Relaxed structures from a DFT study of these cases:
- C on O's site with added H near the interface of amorphous Al2O3 on amorphous InGaZn4O7
- C on O's site near the interface of amorphous Al2O3 on amorphous InGaZn4O7

They can include metastable forms and reference structures, such as a clean host or a free molecule. Learned potentials proposed many of the starting structures, and made any amorphous part.

A periodic cell (Al52CGa11HIn11O154Zn44, charge +3), relaxed in r2SCAN:
274
Lattice="11 0 0 0 11 0 0 0 25.5228" pbc="T T T"
Al 3.572 1.302 0.047
O 2.131 0.276 0.056
Zn 0.535 1.356 0.132
O 5.533 3.922 0.146
Zn 3.547 4.32 0.085
Zn 2.43 6.797 0.129
Al 10.611 4.617 0.324
O 8.519 7.624 0.295
Zn 10.557 7.887 0.393
Zn 5.06 8.588 0.389
Ga 6.633 0.492 0.451
In 7.284 5.662 0.468
O 6.976 9.709 0.618
O 3.178 8.755 0.743
Zn 8.588 2.366 1.357
O 2.95 5.573 1.458
O 5.991 7.105 1.482
O 3.918 1.844 1.696
O 10.408 1.693 1.811
O 7.695 4.076 1.95
O 6.836 1.355 2.101
O 0.727 7.678 2.146
In 7.757 8.426 2.086
O 10.696 4.598 2.15
In 5.603 3.129 2.295
Zn 4.423 6.418 2.48
Zn 2.339 8.901 2.519
Zn 1.301 5.818 2.568
Zn 10.788 0.05 2.725
O 9.421 9.669 2.934
Ga 3.047 0.937 3.086
Zn 0.368 2.893 3.133
O 1.639 10.638 3.123
O 4.791 4.752 3.408
Zn 6.205 0.233 3.548
O 8.735 6.926 3.506
In 8.924 4.754 3.552
O 3.567 7.782 3.61
Zn 10.491 8.052 3.565
O 4.354 10.685 3.573
O 2.115 2.425 3.786
O 6.891 9.146 3.81
O 5.005 2.193 4.349
Zn 4.969 8.84 4.391
O 1.831 5.46 4.474
Ga 8.794 10.4 4.598
O 10.295 3.537 4.74
O 10.346 0.439 4.812
In 3.368 3.788 4.801
O 7.402 4.234 4.815
Zn 5.87 5.396 4.961
Ga 7.796 7.709 4.995
O 7.428 0.555 5.102
Zn 2.383 7.307 5.133
O 0.651 8.348 5.073
Zn 1.036 10.381 5.255
Zn 4.429 0.551 5.522
O 6.184 7.149 5.559
In 6.563 2.625 5.77
O 8.855 8.98 5.775
In 0.406 4.88 5.946
O 2.603 0.359 6.003
Zn 9.722 1.92 5.965
O 9.099 6.196 6.043
O 5.121 9.746 6.109
O 4.859 4.268 6.241
O 1.959 3.648 6.691
O 3.302 7.81 6.761
Zn 6.695 10.692 6.86
Zn 1.727 1.677 6.99
In 10.654 8.267 7.009
O 5.536 1.357 7.109
O 8.222 2.372 7.162
C 8.823 5.667 7.164
Zn 5.302 8.131 7.181
Zn 2.955 9.717 7.309
O 0.955 9.857 7.331
O 0.825 6.393 7.387
O 10.901 1.664 7.576
O 9.678 4.76 7.565
H 7.24 4.061 7.737
Zn 4.921 4.982 8.008
Zn 2.636 6.852 8.26
O 6.901 9.664 8.438
O 6.715 4.174 8.548
O 5.581 6.777 8.499
Zn 4.295 1.139 8.595
Ga 2.139 3.832 8.568
Zn 7.445 6.141 8.567
Zn 0.215 0.022 8.674
Zn 7.061 2.139 8.727
Zn 9.933 2.895 8.669
O 2.643 2.102 8.896
In 8.708 8.74 8.938
O 3.972 10.259 8.868
Zn 10.838 5.877 9.01
O 3.304 5.114 9.115
O 0.503 4.056 9.447
O 9.65 10.446 9.721
O 5.75 1.423 9.928
O 2.481 7.735 9.907
O 8.69 2.3 10.076
Zn 5.891 10.245 10.088
O 7.713 7.237 10.176
O 1.309 0.01 10.275
O 10.615 7.058 10.427
Zn 5.673 7.339 10.38
In 2.988 9.65 10.663
Ga 8.698 0.554 10.884
In 2.208 1.73 11.053
Ga 1.262 7.312 11.195
O 4.922 8.9 11.23
Zn 3.576 5.133 11.26
Ga 5.399 2.417 11.431
Ga 8.321 3.553 11.437
O 6.552 3.886 11.431
Zn 10.898 10.075 11.431
O 7.268 10.619 11.415
O 3.732 3.207 11.484
Zn 0.441 4.438 11.474
O 9.539 4.882 11.64
Zn 8.99 7.053 11.669
O 3.623 0.36 11.787
O 5.036 6.218 11.902
O 1.801 5.749 12.079
O 1.308 8.906 12.074
O 9.941 0.553 12.204
O 0.787 2.711 12.217
O 9.454 8.752 12.572
Zn 6.442 5.323 12.844
O 8.431 2.531 12.994
Zn 4.788 7.905 12.981
Zn 7.799 9.681 13.025
O 5.637 1.63 13.175
Ga 10.248 2.055 13.245
Al 4.16 0.508 13.435
O 8.048 6.294 13.499
Zn 9.709 5.363 13.706
Zn 0.029 8.633 13.683
O 3.052 7.532 13.852
Al 2.049 6.068 14.044
Zn 4.334 3.239 14.117
O 0.23 6.69 14.148
O 6.421 8.373 14.066
Ga 7.066 2.377 14.22
Zn 1.641 2.677 14.192
O 2.759 4.413 14.231
O 3.216 1.622 14.304
O 10.464 3.767 14.345
O 4.263 9.951 14.317
O 6.212 4.08 14.363
O 0.234 1.304 14.533
O 7.228 10.704 14.611
O 1.258 9.637 14.844
Al 7.619 7.33 14.931
Al 2.876 8.909 14.938
Al 5.826 9.775 15.248
Al 0.378 10.99 15.604
O 7.796 1.898 15.832
O 9.125 7.808 15.779
O 1.785 6.013 15.932
Al 8.139 0.19 16.02
O 4.335 5.703 15.997
Al 0.141 6.739 16.001
O 9.713 10.412 15.961
Al 10.732 3.773 16.084
Al 2.95 4.449 16.145
Al 5.894 4.8 16.075
O 4.592 3.247 16.163
O 1.473 3.264 16.245
O 6.832 6.391 16.169
O 5.323 0.157 16.544
O 10.091 5.418 16.542
O 3.197 8.4 16.584
O 6.419 8.908 16.681
O 7.37 4.172 17.012
Al 9.733 8.953 16.974
O 0.881 0.518 17.124
Al 4.826 1.778 17.115
O 0.337 8.192 17.055
O 9.836 2.882 17.243
Al 3.52 6.51 17.404
Al 1.592 2.001 17.528
Al 8.565 5.358 17.534
Al 7.938 2.552 17.568
O 7.722 0.011 17.752
Al 6.429 7.458 17.772
Al 1.921 8.649 17.817
O 3.264 1.534 17.925
O 3.045 4.746 17.914
Al 6.068 10.241 17.969
O 6.146 2.326 18.225
O 5.038 6.538 18.41
O 7.791 6.604 18.537
O 2.417 7.197 18.621
O 9.457 9.418 18.669
O 2.206 10.018 18.847
O 1.078 2.941 18.926
O 8.777 1.901 19.109
Al 10.189 3.068 19.101
O 9.171 4.575 19.093
O 5.95 8.811 19.055
Al 3.293 0.346 19.24
O 5.052 0.115 19.315
Al 8.92 0.135 19.251
Al 2.478 4.184 19.455
Al 5.708 3.098 19.729
O 3.898 3.102 20.083
O 6.433 4.691 20.059
O 1.11 5.284 20.061
Al 8.163 5.615 20.133
Al 5.17 5.931 20.064
Al 9.97 8.501 20.072
O 0.696 8.395 20.157
O 10.647 0.229 20.275
Al 1.984 6.954 20.316
Al 1.162 10.129 20.41
O 9.297 6.993 20.471
Al 4.996 8.655 20.542
O 3.547 5.583 20.629
O 7.727 10.8 20.573
Al 6.067 0.333 20.829
O 2.412 0.432 20.791
O 10.507 3.011 20.956
O 3.267 8.349 20.965
O 5.848 2.047 21.152
O 5.816 7.172 21.176
Al 0.548 4.347 21.412
Al 10.717 1.406 21.676
O 9.482 9.17 21.673
O 5.279 9.976 21.665
Al 4.176 2.599 21.815
O 8.348 5.519 22.007
O 2.152 3.75 22.065
O 1.789 6.622 22.129
Al 8.988 7.268 22.192
Al 8.357 10.46 22.247
O 0.929 10.046 22.367
O 9.218 1.087 22.548
Al 3.251 5.338 22.486
Al 2.314 0.303 22.581
Al 2.915 8.084 22.718
O 3.917 1.137 22.793
O 4.64 4.049 22.775
O 6.808 0.301 23.043
O 1.028 1.597 22.981
O 10.776 4.799 22.966
Al 5.911 7.23 23.039
O 7.605 7.868 23.058
O 4.15 6.85 23.157
Al 8.943 4.542 23.295
O 10.378 7.475 23.305
O 7.52 3.352 23.369
Al 10.571 9.298 23.363
Al 5.036 10.563 23.382
Al 7.876 1.641 23.537
O 3.228 9.839 23.503
Al 0.762 6.351 23.631
Al 1.613 3.268 23.78
Al 5.976 4.152 23.897
O 8.912 9.899 23.934
O 2.288 5.105 24.112
O 6.413 5.831 24.094
O 5.739 8.844 24.123
O 1.873 7.869 24.194
Al 7.665 8.828 24.58
O 2.974 2.706 24.784
Al 2.079 9.541 25.004
O 5.015 0.387 25.097
O 0.367 3.201 25.127
O 9.015 4.752 25.077
O 0.253 9.538 25.086
O 8.006 1.479 25.271
O 0.352 6.145 25.435

A periodic cell (Al52CGa11HIn11O154Zn44, charge +4, net moment 1 μB), relaxed in r2SCAN:
274
Lattice="11 0 0 0 11 0 0 0 25.5228" pbc="T T T"
O 2.169 0.299 0.041
Al 3.613 1.324 0.026
Zn 0.538 1.335 0.116
Zn 3.59 4.364 0.077
O 5.613 3.984 0.189
Zn 2.372 6.798 0.207
O 8.519 7.606 0.31
Zn 5.003 8.553 0.301
Al 10.638 4.594 0.37
Zn 10.534 7.87 0.413
Ga 6.671 0.491 0.462
In 7.311 5.66 0.521
O 7.034 9.72 0.613
O 3.163 8.767 0.777
Zn 8.604 2.364 1.427
O 5.918 7.122 1.362
O 2.99 5.554 1.501
O 3.954 1.874 1.694
O 10.411 1.583 1.811
O 6.837 1.366 2.095
In 7.639 8.383 2.084
O 7.765 4.05 2.167
O 10.74 4.533 2.191
O 0.737 7.596 2.16
In 5.675 3.2 2.283
Zn 4.459 6.46 2.472
Zn 2.282 8.833 2.536
Zn 1.33 5.72 2.615
Zn 10.679 10.861 2.597
Ga 2.991 0.961 2.981
O 9.437 9.394 3.003
O 1.615 10.653 2.994
Zn 0.299 2.769 3.184
O 8.008 6.694 3.404
O 4.95 4.868 3.482
O 3.588 7.8 3.623
Zn 6.12 0.561 3.688
In 9.032 4.863 3.71
Zn 10.595 7.8 3.682
O 2.124 2.386 3.834
O 4.291 10.866 3.764
O 6.771 9.08 3.859
O 5.268 2.393 4.324
Zn 4.88 8.975 4.396
O 1.906 5.394 4.5
Ga 8.785 10.262 4.584
In 3.368 3.835 4.729
O 10.315 0.314 4.776
O 10.197 3.33 4.76
O 10.122 6.321 4.929
Ga 7.631 7.722 4.902
O 0.941 8.512 5.007
Zn 1.104 10.473 4.998
O 7.441 0.386 5.066
Zn 5.866 5.481 5.068
Zn 2.519 7.21 5.17
Zn 4.211 0.409 5.664
O 7.709 4.421 5.779
O 8.845 8.817 5.8
In 0.267 4.852 5.918
O 6.323 7.07 5.932
Zn 9.595 1.767 5.97
In 6.316 2.808 6.094
O 2.368 0.214 6.232
O 4.732 9.556 6.24
O 4.714 4.374 6.283
In 10.683 8.076 6.642
O 1.804 3.654 6.752
O 3.267 7.278 6.945
Zn 6.862 0.003 6.958
O 5.239 1.294 7.023
Zn 1.635 1.723 7.071
O 7.954 1.757 7.146
C 8.095 4.801 7.123
H 8.038 5.896 7.144
Zn 5.578 8.229 7.372
Zn 3.025 9.55 7.369
O 9.385 4.407 7.476
O 0.427 6.303 7.525
O 10.799 1.397 7.591
Zn 4.274 5.681 7.649
O 1.084 9.157 7.848
O 7.142 4.296 8.031
O 6.807 9.598 8.307
Zn 1.943 7.21 8.389
Ga 2.024 3.939 8.602
Zn 0.272 10.753 8.633
Zn 4.227 1.201 8.67
Zn 10.075 2.808 8.655
O 5.529 6.767 8.72
Zn 7.213 2.404 8.801
O 2.575 2.189 8.95
In 8.562 8.63 8.882
O 3.978 10.293 8.988
Zn 10.212 5.796 9.05
O 3.148 5.191 9.219
O 0.365 4.075 9.46
Zn 6.795 5.565 9.563
O 9.611 10.272 9.648
O 5.798 1.621 9.828
O 8.329 6.729 9.788
O 8.761 2.294 10.078
O 2.707 7.736 10.063
Zn 5.783 10.213 10.061
O 1.238 0.054 10.306
Zn 4.688 7.408 10.285
O 10.837 7.029 10.412
Ga 8.694 0.493 10.768
In 2.901 9.778 10.78
In 2.167 1.802 11.055
O 6.669 4.078 11.115
Zn 3.533 5.1 11.253
Ga 1.378 7.311 11.295
O 7.255 10.534 11.263
Ga 5.44 2.515 11.377
Ga 8.42 3.573 11.432
Zn 0.476 4.508 11.44
O 4.839 8.986 11.351
Zn 10.84 10.04 11.445
O 3.777 3.235 11.568
Zn 9.186 7.039 11.614
O 9.585 4.93 11.682
O 3.626 0.48 11.777
O 5.019 6.211 11.88
O 9.873 0.563 12.141
O 1.304 8.941 12.106
O 0.766 2.768 12.216
O 1.845 5.744 12.157
O 9.447 8.756 12.529
Zn 6.483 5.424 12.827
O 8.418 2.578 12.968
Zn 4.827 7.903 13.033
Zn 7.762 9.693 12.975
O 5.705 1.686 13.086
Ga 10.246 2.055 13.216
Al 4.207 0.567 13.418
O 8.085 6.331 13.499
Zn 10.998 8.632 13.722
Zn 9.721 5.364 13.771
O 3.07 7.554 13.861
Zn 4.343 3.306 14.079
Al 2.077 6.083 14.091
O 6.451 8.402 14.06
Ga 7.074 2.414 14.224
Zn 1.656 2.668 14.217
O 0.247 6.699 14.171
O 3.279 1.669 14.312
O 6.222 4.127 14.292
O 2.752 4.419 14.264
O 4.28 9.998 14.304
O 0.278 1.252 14.434
O 10.44 3.734 14.371
O 7.235 10.741 14.572
O 1.258 9.632 14.846
Al 7.648 7.362 14.941
Al 2.893 8.944 14.941
Al 5.839 9.814 15.252
Al 0.389 0 15.587
O 7.813 1.92 15.817
O 9.163 7.834 15.769
O 9.72 10.431 15.944
Al 8.144 0.207 16.006
O 4.344 5.718 15.992
O 1.808 6.038 15.964
Al 0.164 6.76 16.031
O 4.65 3.27 16.144
Al 10.743 3.781 16.104
Al 5.913 4.825 16.065
O 1.483 3.268 16.25
Al 2.972 4.452 16.162
O 6.831 6.421 16.151
O 5.359 0.184 16.539
O 10.111 5.432 16.546
O 3.218 8.436 16.586
O 6.469 8.94 16.67
O 7.4 4.191 16.984
Al 9.754 8.983 16.983
O 0.896 0.543 17.095
Al 4.855 1.806 17.115
O 0.357 8.218 17.073
O 9.847 2.889 17.259
Al 3.536 6.519 17.411
Al 1.613 2.01 17.54
Al 7.957 2.564 17.576
Al 8.592 5.361 17.552
O 7.75 0.051 17.747
Al 6.448 7.479 17.769
Al 1.949 8.675 17.831
O 3.291 1.554 17.924
O 3.072 4.747 17.925
Al 6.099 10.268 17.974
O 6.17 2.358 18.229
O 5.062 6.547 18.404
O 7.812 6.618 18.527
O 2.443 7.216 18.628
O 9.479 9.446 18.676
O 1.098 2.953 18.934
O 2.229 10.053 18.853
O 5.957 8.829 19.043
O 8.792 1.923 19.131
Al 10.21 3.081 19.126
O 9.192 4.59 19.106
O 5.088 0.146 19.314
Al 8.949 0.159 19.266
Al 3.325 0.374 19.256
Al 2.503 4.196 19.474
Al 5.733 3.114 19.745
O 3.922 3.108 20.102
O 6.459 4.709 20.068
O 1.135 5.296 20.078
Al 8.186 5.634 20.148
Al 5.194 5.949 20.064
Al 9.996 8.525 20.081
O 0.723 8.414 20.164
O 10.68 0.248 20.289
Al 2.011 6.97 20.33
Al 1.193 10.146 20.428
O 9.307 7.021 20.473
Al 5.018 8.674 20.549
O 3.575 5.594 20.637
O 7.759 10.809 20.584
O 2.448 0.442 20.813
Al 6.102 0.352 20.835
O 10.539 3.026 20.974
O 3.292 8.36 20.981
O 5.876 2.063 21.166
O 5.846 7.19 21.172
Al 0.574 4.365 21.437
Al 10.748 1.421 21.697
O 9.522 9.186 21.688
O 5.302 10.001 21.663
Al 4.207 2.611 21.838
O 8.396 5.533 22.024
O 2.182 3.769 22.088
O 1.817 6.633 22.146
Al 9.023 7.286 22.201
Al 8.388 10.47 22.264
O 0.958 10.06 22.396
Al 3.281 5.352 22.501
Al 2.345 0.312 22.604
O 9.252 1.095 22.568
Al 2.944 8.09 22.74
O 3.947 1.149 22.821
O 4.676 4.064 22.801
O 1.06 1.611 23.004
O 10.803 4.804 23.001
Al 5.952 7.237 23.036
O 6.843 0.314 23.058
O 7.636 7.897 23.052
O 4.189 6.859 23.167
Al 8.967 4.562 23.333
O 10.405 7.484 23.328
O 7.556 3.362 23.38
Al 10.599 9.308 23.386
Al 5.072 10.576 23.388
O 3.26 9.84 23.521
Al 7.915 1.652 23.563
Al 0.791 6.357 23.653
Al 1.645 3.283 23.803
Al 6.029 4.181 23.901
O 8.947 9.908 23.954
O 2.314 5.125 24.135
O 6.48 5.849 24.099
O 5.77 8.866 24.109
O 1.9 7.87 24.222
Al 7.696 8.834 24.592
O 3.035 2.745 24.787
Al 2.096 9.55 25.019
O 5.051 0.394 25.108
O 9.025 4.719 25.142
O 0.271 9.539 25.136
O 0.409 3.195 25.159
O 8.038 1.51 25.3
O 0.357 6.133 25.456

A periodic cell (Al52CGa11HIn11O154Zn44, charge +3), relaxed in r2SCAN:
274
Lattice="11 0 0 0 11 0 0 0 25.5228" pbc="T T T"
O 2.142 0.287 0.069
Zn 0.525 1.344 0.116
Al 3.58 1.321 0.054
O 5.527 3.946 0.139
Zn 3.543 4.33 0.089
Zn 2.427 6.797 0.101
Al 10.602 4.617 0.312
O 8.513 7.638 0.293
Zn 10.55 7.901 0.397
Zn 5.061 8.618 0.389
Ga 6.62 0.502 0.494
In 7.295 5.687 0.453
O 6.967 9.717 0.634
O 3.177 8.756 0.738
Zn 8.594 2.375 1.345
O 2.924 5.589 1.449
O 5.989 7.118 1.457
O 3.94 1.879 1.699
O 10.401 1.661 1.794
O 7.697 4.098 1.933
O 6.851 1.418 2.109
O 10.68 4.58 2.135
O 0.71 7.683 2.137
In 7.747 8.425 2.098
In 5.628 3.201 2.286
Zn 4.401 6.474 2.428
Zn 1.257 5.817 2.538
Zn 2.316 8.87 2.509
Zn 10.799 0.02 2.717
O 9.427 9.634 2.906
Ga 3.047 0.936 3.054
Zn 0.342 2.884 3.093
O 1.671 10.626 3.099
O 4.75 4.8 3.352
O 8.764 6.877 3.505
In 8.885 4.723 3.578
O 3.609 7.829 3.613
Zn 10.489 8.016 3.592
O 4.437 10.805 3.587
Zn 6.218 0.598 3.733
O 2.095 2.418 3.74
O 6.917 9.007 3.88
Zn 4.975 8.996 4.336
O 5.072 2.293 4.429
O 1.779 5.468 4.452
Ga 8.805 10.313 4.586
O 10.272 3.489 4.724
In 3.285 3.832 4.708
O 10.387 0.351 4.787
O 7.304 4.319 4.805
Zn 5.767 5.535 4.872
Ga 7.819 7.657 4.993
Zn 2.437 7.287 5.128
O 0.71 8.316 5.057
O 7.52 0.478 5.166
Zn 1.08 10.329 5.247
Zn 4.421 0.652 5.562
O 8.975 8.873 5.724
O 6.331 7.067 5.782
Zn 9.775 1.827 5.886
In 0.369 4.868 5.94
O 2.595 0.377 5.986
In 6.319 3.042 6.089
O 9.244 6.082 6.06
O 5.059 9.783 6.121
O 4.616 4.502 6.157
O 1.885 3.611 6.7
O 3.341 7.78 6.757
Zn 6.68 10.735 6.839
Zn 1.705 1.645 7.02
O 8.247 2.381 7.036
In 10.7 8.223 7.002
O 5.527 1.395 7.117
H 8.538 3.286 7.229
C 8.884 5.595 7.177
Zn 5.363 8.158 7.194
Zn 3.052 9.713 7.264
O 1.029 9.795 7.329
O 0.824 6.343 7.425
O 10.864 1.583 7.594
O 9.681 4.647 7.632
Zn 4.825 5.056 8.002
O 6.528 4.12 8.124
Zn 2.621 6.887 8.259
Zn 7.347 5.971 8.416
O 6.883 9.615 8.37
Ga 2.162 3.841 8.546
O 5.558 6.793 8.534
Zn 4.32 1.156 8.622
Zn 0.227 10.899 8.663
O 2.652 2.107 8.897
Zn 7.001 2.446 8.867
In 8.682 8.654 8.878
O 3.998 10.275 8.883
Zn 10.238 2.726 8.957
Zn 10.82 5.831 9.036
O 3.255 5.144 9.155
O 0.57 4.033 9.526
O 9.629 10.382 9.69
O 5.777 1.43 9.945
O 2.461 7.762 9.905
O 8.691 2.298 10.05
Zn 5.885 10.208 10.036
O 7.74 7.13 10.109
O 1.305 0.012 10.273
Zn 5.735 7.318 10.393
O 10.629 7.011 10.457
In 2.997 9.651 10.663
Ga 8.669 0.505 10.828
In 2.216 1.73 11.054
Ga 1.269 7.317 11.205
O 4.93 8.877 11.225
Zn 3.592 5.136 11.25
O 6.578 3.866 11.373
Zn 10.884 10.063 11.424
O 7.247 10.582 11.385
Ga 5.397 2.402 11.451
O 3.741 3.208 11.508
Ga 8.347 3.531 11.469
Zn 0.483 4.457 11.553
Zn 8.977 7.055 11.641
O 9.568 4.845 11.66
O 3.625 0.359 11.79
O 5.055 6.202 11.911
O 9.933 0.58 12.126
O 1.833 5.767 12.101
O 1.3 8.912 12.083
O 0.793 2.696 12.226
O 9.446 8.753 12.566
Zn 6.461 5.302 12.828
O 8.422 2.506 13.011
Zn 4.792 7.896 12.973
Zn 7.779 9.671 13.014
O 5.636 1.617 13.185
Ga 10.243 2.034 13.234
Al 4.154 0.502 13.442
O 8.056 6.288 13.489
Zn 9.717 5.361 13.713
Zn 0.022 8.624 13.683
O 3.063 7.533 13.86
Zn 4.322 3.242 14.107
Al 2.063 6.072 14.054
O 6.426 8.374 14.061
Ga 7.056 2.359 14.237
Zn 1.629 2.66 14.205
O 2.746 4.406 14.24
O 0.237 6.683 14.154
O 3.212 1.619 14.306
O 10.461 3.75 14.346
O 4.263 9.95 14.323
O 6.211 4.07 14.35
O 0.225 1.268 14.51
O 7.227 10.71 14.606
Al 7.622 7.324 14.922
Al 2.878 8.908 14.944
O 1.254 9.622 14.853
Al 5.829 9.775 15.247
Al 0.372 10.976 15.607
O 7.794 1.891 15.844
O 9.126 7.8 15.775
O 1.793 6.019 15.943
Al 8.134 0.182 16.026
O 4.332 5.697 15.993
Al 0.145 6.737 16.007
O 9.706 10.403 15.965
Al 10.727 3.769 16.086
Al 2.951 4.441 16.147
Al 5.893 4.798 16.066
O 4.593 3.243 16.156
O 1.466 3.258 16.247
O 6.824 6.391 16.157
O 5.324 0.158 16.545
O 10.092 5.415 16.541
O 3.197 8.401 16.591
O 6.426 8.912 16.679
O 7.37 4.173 17.004
Al 9.726 8.944 16.978
O 0.874 0.52 17.12
Al 4.824 1.778 17.115
O 0.332 8.189 17.062
O 9.831 2.881 17.248
Al 3.511 6.508 17.397
Al 1.588 1.998 17.533
Al 8.565 5.356 17.532
Al 7.933 2.553 17.573
O 7.718 0.013 17.758
Al 6.422 7.457 17.764
Al 1.919 8.649 17.822
O 3.261 1.534 17.926
O 3.043 4.74 17.914
Al 6.066 10.242 17.973
O 6.142 2.333 18.225
O 5.033 6.535 18.402
O 7.788 6.606 18.527
O 2.414 7.195 18.621
O 9.453 9.42 18.67
O 2.205 10.023 18.847
O 1.074 2.941 18.928
O 5.938 8.809 19.049
O 8.771 1.904 19.114
Al 10.185 3.07 19.105
O 9.166 4.579 19.094
Al 3.294 0.348 19.243
O 5.053 0.119 19.319
Al 8.916 0.137 19.253
Al 2.473 4.186 19.456
Al 5.703 3.104 19.729
O 3.894 3.107 20.085
O 6.427 4.698 20.055
O 1.105 5.285 20.059
Al 8.157 5.623 20.13
Al 5.163 5.938 20.06
Al 9.968 8.508 20.074
O 0.693 8.399 20.153
O 10.645 0.233 20.276
Al 1.98 6.956 20.316
Al 1.161 10.132 20.412
O 9.285 7.004 20.469
Al 4.988 8.662 20.541
O 3.541 5.589 20.629
O 7.724 10.8 20.573
Al 6.067 0.339 20.84
O 2.412 0.436 20.792
O 10.503 3.014 20.959
O 3.259 8.356 20.964
O 5.845 2.056 21.151
O 5.808 7.179 21.173
Al 0.544 4.351 21.412
Al 10.712 1.409 21.679
O 9.482 9.179 21.674
O 5.269 9.98 21.666
Al 4.175 2.607 21.816
O 8.34 5.527 22.002
O 2.147 3.755 22.067
O 1.782 6.628 22.129
Al 8.979 7.277 22.192
Al 8.353 10.465 22.248
O 0.93 10.048 22.364
Al 3.246 5.347 22.486
Al 2.315 0.308 22.581
O 9.212 1.094 22.551
Al 2.905 8.096 22.715
O 3.917 1.145 22.795
O 4.635 4.06 22.773
O 6.8 0.308 23.027
O 1.026 1.597 22.984
O 10.767 4.809 22.96
Al 5.905 7.244 23.036
O 7.598 7.886 23.055
O 4.142 6.864 23.16
Al 8.936 4.543 23.284
O 10.368 7.484 23.305
O 7.512 3.355 23.364
Al 10.569 9.307 23.363
Al 5.035 10.571 23.386
Al 7.865 1.643 23.541
O 3.225 9.849 23.506
Al 0.748 6.358 23.627
Al 1.612 3.271 23.781
Al 5.973 4.166 23.892
O 8.908 9.909 23.936
O 2.281 5.114 24.111
O 6.414 5.844 24.082
O 5.739 8.861 24.123
O 1.859 7.885 24.187
Al 7.66 8.843 24.584
O 2.975 2.718 24.783
Al 2.079 9.553 25.007
O 5.018 0.398 25.105
O 0.36 3.199 25.12
O 9.009 4.755 25.064
O 0.252 9.559 25.086
O 7.985 1.478 25.274
O 0.339 6.151 25.43
